Simulation summary

## the reaction C2H6* → C2H5* + H* on Si-terminated hexagonal MoSi2(10-11)
optB88-vdW//rev-vdW-DF2 results
remark: not checked against measurements
reaction energy (each species adsorbed separately): -0.26 eV

## gaseous Ir(PF3)2⁻, singlet, anion of: bis(trifluorophosphine)iridium
ωB97X-D3(BJ) results
Hirshfeld charge on the Ir atom: -0.36 e
Hirshfeld charge on each trifluorophosphine ligand: -0.32 e

## gas-phase reaction AlH(CH3)Br → Al(CH3) + HBr
rev-vdW-DF2//PBE0-D3(BJ) results
remark: the same calculation in ωB97M-V missed its lab check on main-group barriers; the saddle lies below the separated products
activation enthalpy at 298 K (one step): 231.6 kJ/mol

## amorphous phase of In-Ga-Zn-O with 4:2:3 cation stoichiometry, Ga atom (bonded to 4 O at 1.81 to 1.91 Å), quenched sample no. 4, free of defects
LAK on r2SCAN geometries results
remark: such values missed their lab check; a learned potential made the glass
quadrupole coupling C_Q of ⁷¹Ga: 17.8 MHz

## an O vacancy with added N near the interface of amorphous Al2O3 on amorphous InGaZnO4, 1.5 Å into the amorphous InGaZnO4 from interface 1
r2SCAN results
remark: one site in one model; shallow levels aren't counted; the passivant doesn't stay bonded at the defect; the defect moves or rebonds away from this site; includes a wider rearrangement of the stack; its depth differs with its charge
stable charge with the Fermi level at the VBM of amorphous InGaZnO4: 4 e
stable charge with the Fermi level at the CBM of amorphous InGaZnO4: -1 e

## gaseous Si(SiH3)F2, name: difluoro(silyl)silicon
ωB97M-V//ωB97X-D3(BJ) results
Si 3p share of the orbital emptied by vertical ionization: 59 %
Si 3s share of the orbital emptied by vertical ionization: 17 %
F 2p share of the orbital emptied by vertical ionization: 11 %
H 1s share of the orbital emptied by vertical ionization: 5 %
share of the orbital emptied by vertical ionization that lies outside the free atoms' occupied shells: 8 %
root-mean-square radius of the orbital emptied by vertical ionization: 1.8 Å

## bare (110) face of tungsten, (tert-butylimido)tris(dimethylamido)tantalum adsorbed on a full inhibitor layer of aniline (bound by aniline → C6H6N* + ½ H2; 2.0 per nm²), 1.48 nm² of surface per supercell
transition-state theory on rev-vdW-DF2//r2SCAN+rVV10 results
remark: not checked against measurements; with estimated vibrations
Arrhenius activation energy of molecular desorption (250 °C): 0.84 eV
log10 of the rate constant of molecular desorption in s⁻¹ (150 °C): 9.7
log10 of the rate constant of molecular desorption in s⁻¹ (250 °C): 11.6
log10 of the rate constant of molecular desorption in s⁻¹ (350 °C): 12.9

## amorphous In-Zn oxide (In:Zn = 1:5), O atom (bonded to 4 Zn; 3.43 Å from the defect) at an O vacancy holding one H (charge -1; as H on metal; the missing O was bonded to 4 Zn; nearest metals Zn at 1.8 Å, Zn at 1.9 Å, Zn at 2.1 Å, Zn at 2.7 Å and Zn at 3.1 Å)
r2SCAN results
remark: such values missed their lab check; a learned potential made the glass; it may ionize in a larger cell; metals trap two of the electrons, and in HSE06 such forms are almost never as stable as charge +1
quadrupole coupling C_Q of ¹⁷O: 1.29 MHz
field-gradient asymmetry η: 0.87

## H-terminated 4H-SiC(0001), reaction NH2(g) + H* → NH3(g) (abstraction by a radical) at a surface Si atom, simulation box cross-sectional area: 0.98 nm2
RPBE//r2SCAN+rVV10 results
remark: r2SCAN+rVV10 missed its lab check on barriers
activation barrier (from the adsorbed state): 0.02 eV
transition-state energy (relative to the separated reactants): 0.05 eV
reverse barrier (from the adsorbed products): 1.05 eV
overall barrier (largest rise from any state to a later one, desorption included): 0.05 eV

## Ir(111), with a quarter layer of O in fcc hollows (2×2), Pt atom (bonded to 8 C) of intact adsorbed Pt(MeCp)Me3, coverage 0.98 per nm²
PBEsol ΔSCF on r2SCAN+rVV10 geometries results
remark: not checked against measurements; less sure for a transition metal in a compound
core-level Pt 4f7/2 binding-energy shift (relative to Pt bonded to 8 C in gaseous Pt(MeCp)Me3, after adding the adsorbate-free surface's work function): 0.10 eV

## a single Ni adatom on one layer of pseudomorphic Ni on Ru(0001)
transition-state theory on RPBE with PBEsol's prefactor results
remark: not checked against measurements; it's partly embedded in the top layer; the added element's arrangement is assumed; the prefactor is assumed, and may be tenfold off
rate per path of exchange with a surface atom (25 °C): 1.1e+06 s⁻¹
rate per path of exchange with a surface atom (100 °C): 2.6e+07 s⁻¹
rate per path of exchange with a surface atom (250 °C): 8.8e+08 s⁻¹
rate per path of exchange with a surface atom (400 °C): 6.3e+09 s⁻¹

## a-Ta₂O₅ (4.7 OH/nm²), etch step *Ta + *OH + HF(g) → *Ta-F + H2O(g) (HF turning OH into H2O), at a site with one Ta that starts bonded to O at 1.88, O at 1.93, O at 1.98, O at 2.01, O at 2.02 and O at 2.14 Å, 1.27 nm² cell
RPBE//r2SCAN+rVV10 results
remark: not checked against measurements; a higher saddle may lie on the way; one patch of a glass that a learned potential made; the saddle covers only a later part of the step; the surface is metastable, as it has a lower form
activation barrier (from the adsorbed state): 0.65 eV
transition-state energy (relative to the separated reactants): 0.04 eV

## O-vacancy defect with NH added, near the a-HfO₂/a-In₂O₃ heterointerface, 0.0 Å deep in a-HfO₂, measured from interface 1
HISS results
remark: one site in one model; a metastable level in HSE06; the glass itself may hold the carrier; the passivant doesn't stay bonded at the defect; includes a wider rearrangement of the stack; its depth differs with its charge; the same calculation in HSE06 missed its lab check
transition level above valence band of amorphous In2O3 (+3/+2): 2.73 eV

## amorphous Si₃N₄ film surface with NH₂ and NH site densities of 4.3 and 4.3 nm⁻², respectively, reaction [C5HF6O2]* + Ru(tmm)(CO)3 → [C5HF6O2]Ru(tmm)(CO)2* + CO (Ru(tmm)(CO)3 = tricarbonyl(trimethylenemethane)ruthenium) at a full inhibitor layer of hexafluoroacetylacetone (enol) (bound by Hhfac + NH2* → C5HO2F6* + NH3; 1.7 per nm²), 1.16 nm² of surface per supercell
r2SCAN+rVV10 results
remark: not checked against measurements; its edge-sharing tetrahedra may be unusually reactive; one patch of a glass that a learned potential made; the slab has a lower form
transition-state energy (relative to the separated reactants): 1.56 eV
activation barrier (from the adsorbed state): 2.12 eV
reaction energy (from the separated reactants to the adsorbed products): 1.26 eV
reaction energy (from the separated reactants to the separated products): 1.26 eV

## bare Mo(110), bis(tert-butylimido)bis(dimethylamido)molybdenum adsorbed on a full inhibitor layer of 3-hexyne (bound by hexyne → C6H9* + ½ H2; 3.3 per nm²), 1.54 nm² cell
transition-state theory on optB88-vdW//r2SCAN+rVV10 results
remark: not checked against measurements; its electronic state is in doubt; with estimated vibrations
log10 of the rate constant of molecular desorption in s⁻¹ (150 °C): 9.2
log10 of the rate constant of molecular desorption in s⁻¹ (250 °C): 11.3
log10 of the rate constant of molecular desorption in s⁻¹ (350 °C): 12.6

## non-crystalline La₂Si₂O₇, reaction La-O + HF → La-F + H-O of one molecule with one La-O bond, for one 2.38 Å bond chosen for a low-energy transition state, attacked La bonded to 6 O, leaving O bonded to 1 Si and 2 La at 105° and 138° to that bond
r2SCAN+rVV10 results
remark: this method missed its lab check on reaction energies; a learned potential made the glass; other bonds change too; the search is unsure in glasses with a metal; the molecule falls apart with no barrier; the attacked bond doesn't fully break
reaction energy (from the free gas and the empty glass, negative if favourable): -1.90 eV

## Y-doped monoclinic ZrO₂ (P21/c) with Y on 6.25% of cation sites and charge-compensating vacancies on 1.56% of O sites, polar-phase (001) in-plane lattice, ε_∥ = -2%, this phase in its lowest-energy epitaxial orientation, single quasirandom Zr₃₀Y₂O₆₃ supercell
r2SCAN+rVV10 results
remark: not checked against measurements
shortest edge of the pseudocubic cell: 4.975 Å
middle edge of the pseudocubic cell: 5.175 Å
longest edge of the pseudocubic cell: 5.396 Å

## α-Al₂O₃(0001) (hydroxylated, bridging OH: 15.3 nm⁻²), band of the Mo-O stretch of O bonded to Al and Mo (one mode per cell) at the reacting site before the step O-H* + O-MoF5* → (O)2MoF4* + HF (earlier: MoF6 binds at O-H and loses F as HF), computational cell 1.4 nm² in area
rev-vdW-DF2 results
mean length of the stretching bonds: 1.772 Å

## gas-phase formation of Hf(SiHCl₂)Cl₃ and HCl from HfCl₄ and SiH₂Cl₂ by silylation
PBE0-D3(BJ)//ωB97X-D3(BJ) results
remark: not checked against measurements; the saddle lies below the separated products
activation enthalpy at 298 K (from separated reactants, singlet path): 174.5 kJ/mol

## reaction [Cu(H₂O)₄]⁺ + CH₄N₂S ⇌ [Cu(CH₄N₂S)(H₂O)₃]⁺ + H₂O in aqueous solution, ligand, in any protonation state: thiourea
DLPNO-CCSD(T)/CBS//B3LYP-D4 plus ωB97M-V/SMD solvation with no outer waters results
remark: the same calculation in ωB97M-V/SMD missed its lab check; the method's mean absolute error on like measurements is 9.5 log units
log10 of the binding constant at 25 °C: 8.2

## Ir₃Si in I4/mcm, geometry optimized at the r²SCAN level
r2SCAN + Boltzmann transport with a constant mean free path results
remark: not checked against measurements
transverse orbital magnetoresistance Δρ/ρ (averaged over three axes, with field times mean free path at 100 T nm): 1.9 %
transverse orbital magnetoresistance Δρ/ρ (averaged over three axes, with field times mean free path at 1000 T nm): 46 %
longitudinal orbital magnetoresistance Δρ/ρ (averaged over three axes, with field times mean free path at 100 T nm): 0.74 %
longitudinal orbital magnetoresistance Δρ/ρ (averaged over three axes, with field times mean free path at 1000 T nm): 17 %

## H-transfer step from adsorbed CH₂C(CH)OH to the Pt(111) surface, CH₂C(CH)OH* → CH₂C(CH)O* + H*
harmonic transition-state theory on r2SCAN+rVV10//rev-vdW-DF2 results
remark: the same calculation in rev-vdW-DF2 missed its lab check on barriers
log10 of the forward rate constant in s⁻¹ (200 °C): 5.5
log10 of the forward rate constant in s⁻¹ (300 °C): 6.9
log10 of the forward rate constant in s⁻¹ (400 °C): 7.9
log10 of the backward rate constant in s⁻¹ (300 °C, per site at unit coverages): 6.9

## Ge(100)-(2×1), with one OH and one H on each dimer, and every OH on the same side of the row, band of the bend of OH bonded to Ge (3 modes per cell) at the reacting site before the step O-H* + Hf(NEtMe)4 → O-Hf(NEtMe)3* + HNEtMe, 1.3 nm² cell
rev-vdW-DF2 results
remark: not checked against measurements
infrared intensity (per cell, field normal to the surface): 94 km/mol

## gaseous NiCl2(OMe2)⁺, cation of: dichloro(dimethyl ether)nickel
ωB97M-V//ωB97X-D3(BJ) results
remark: a ground state's spin is unsure; spin-contaminated
ground-state spin multiplicity: 2

## gaseous HfCl3(OSiH3)⁺, doublet, cation of: trichloro(siloxo)hafnium
ωB97X-D3(BJ) results
zero-point energy: 0.780 eV

## initially bare Rh(100), after adsorbing 20.9 O per nm², removal of one surface atom as RhO2(g), 1.15 nm² cell
RPBE//r2SCAN+rVV10 results
remark: not checked against measurements; a rebuilt layer, which a real surface needn't reach; an upper bound; its electronic state is in doubt; r2SCAN+rVV10's magnetism here may be an artefact; this coverage is unstable against its neighbours, or a lower structure was missed
removal energy (at the easiest site found, with any ligands taken from the surface): 4.10 eV

## H-transfer step from adsorbed CH₃NH to the Co(0001) surface, CH₃NH* → CH₃N* + H*
harmonic transition-state theory on r2SCAN+rVV10//rev-vdW-DF2 results
remark: the same calculation in rev-vdW-DF2 missed its lab check on barriers
log10 of the forward rate constant in s⁻¹ (200 °C): 8.3
log10 of the forward rate constant in s⁻¹ (300 °C): 9.2
log10 of the forward rate constant in s⁻¹ (400 °C): 9.8
log10 of the backward rate constant in s⁻¹ (300 °C, per site at unit coverages): 4.3

## niobium arsenide (NbAs) in I4₁md, isolated 1.18 nm thick (001) slab, 8-atomic-layer slab, asymmetric termination, ordered Cl adsorption on the Nb-terminated top side at a coverage of 8.3 × 10¹⁴ atoms/cm²
r2SCAN results
remark: not checked against measurements; for the clean film: magnetic here, unlike the bulk, perhaps spuriously
adsorption energy per Cl atom (against ½ Cl2, negative if bound, without zero-point energy): -3.32 eV

## gas-phase dissociation AlCl(NHMe)⁻ → AlCl + NHMe⁻
ωB97M-V//ωB97X-D3(BJ) results
remark: not checked against measurements
dissociation energy at 0 K: 3.40 eV

## osmium (Os) in P6₃/mmc, free-standing [2-1-10] nanowire (d = 0.96 nm), 14-atom repeat unit
RPBE on rescaled r2SCAN geometries results
remark: this method missed its lab check on elements' work functions
work function: 4.81 eV

## SiO₂(101) (α-cristobalite, OSiMe3: 2.4 nm⁻², OH: 2.4 nm⁻²), C atom (bonded to 3 H and In; one of 3 alike) of intact adsorbed InMe3, adsorbate coverage of 0.61 per nm²
HSE06 ΔSCF on r2SCAN+rVV10 geometries results
remark: not checked against measurements; one of several forms of this termination
core-level C 1s binding-energy shift (relative to C bonded to 3 H and In in gaseous InMe3): -1.46 eV

## reaction cyclo[CH(Si)CHCHCHCH]* → (Cp)* + Si* on Si-terminated ZrSi2(021) (axes c < a < b)
rev-vdW-DF2 results
remark: the saddle has no imaginary mode on a rigid slab
Si-C distance in the transition state (breaking bond): 2.44 Å
net Bader charge on the adsorbate in the transition state: -0.51 e
zero-point correction to the forward barrier: -0.01 eV